Simulation summary

We ran GGA-PBEsol on a (10-10) slab of nickeline (NiAs) [P63/mmc] (spin-unpolarized) and found that its work function φ is 4.83 eV.
We ran r²SCAN on YCo2B2 [I4/mmm] and found that its ρ_calc is 6.46 g cm⁻³, its energy above the lowest-energy combination of other phases is -48 meV per atom, its cohesive energy is 5.72 eV/atom and its D(EF) is 0.30 per eV per atom.